PBEsol+D3 predicts that Ga4B3P7 in Cm has a computed widest gap near the Fermi level of 0.574 eV and a computed gap between filled and empty levels of 0.574 eV. r²SCAN predicts that CaGeO3 in R-3 has a lattice constant a of 5.159 Å and a lattice constant c of 15.18 Å.